{"compound": "CaVSe3", "space_group": "Pnma", "method": "LDA", "N(E) within ~0.4 eV of EF [states/eV per atom]": 0.563, "spin polarisation near the Fermi level [%]": 83.73, "maximum local spin moment [Bohr magnetons]": 1.568}
{"compound": "rhombohedral TaNb₅N₆", "space_group": "R3, rhombohedral", "method": "GGA-PBEsol", "N(E) within ~0.4 eV of EF [states/eV per atom]": 0.333}
{"compound": "trigonal Sn₂As₂Te₅", "space_group": "P3m1, trigonal", "system": "P3m1-ordered, unlike-pair fraction 36%", "method": "rMGGAC", "N(E) within ~0.4 eV of EF [states/eV per atom]": 0.171}
{"compound": "hexagonal TaSe₂ (tantalum diselenide)", "space_group": "P-6m2, hexagonal", "system": "sheared by +3.6% between the [1-100] and [0001] axes", "method": "r2SCAN+D3(BJ)", "N(E) within ~0.4 eV of EF [states/eV per atom]": 0.637}
{"compound": "orthorhombic TaRh", "space_group": "Pmma, orthorhombic", "method": "SOGGA", "N(E) within ~0.4 eV of EF [states/eV per atom]": 0.798}
{"compound": "triclinic AuCu₂GeTe₄", "space_group": "P1, triclinic", "method": "r²SCAN", "N(E) within ~0.4 eV of EF [states/eV per atom]": 0.408, "energy per atom referenced to the I-42m atomic arrangement [meV/atom]": 3.180}
{"compound": "monoclinic Ge₅Se₅S", "space_group": "Cm, monoclinic", "method": "WC", "N(E) within ~0.4 eV of EF [states/eV per atom]": 0.399}
{"compound": "tetragonal Pd₁₂InSn₂", "space_group": "I4/m, tetragonal", "method": "r²SCAN", "N(E) within ~0.4 eV of EF [states/eV per atom]": 0.560}
{"compound": "orthorhombic GeSb (germanium antimonide)", "space_group": "Pmna, orthorhombic", "system": "using the SnSb cell parameters", "method": "GGA-PBEsol", "remark": "doubtful", "N(E) within ~0.4 eV of EF [states/eV per atom]": 0.531}
{"compound": "paramontroseite vanadium dioxide", "space_group": "Pnma, orthorhombic", "system": "+1% uniaxial strain parallel to [001]", "method": "BEEF-vdW", "N(E) within ~0.4 eV of EF [states/eV per atom]": 0.508, "spin polarisation near the Fermi level [%]": 95.69, "maximum local spin moment [Bohr magnetons]": 1.050}
{"compound": "Au8Zn2Ga", "space_group": "C2/m", "method": "r²SCAN", "N(E) within ~0.4 eV of EF [states/eV per atom]": 0.268}
{"compound": "orthorhombic InYSe₂", "space_group": "Cmme, orthorhombic", "method": "r²SCAN", "N(E) within ~0.4 eV of EF [states/eV per atom]": 0.149}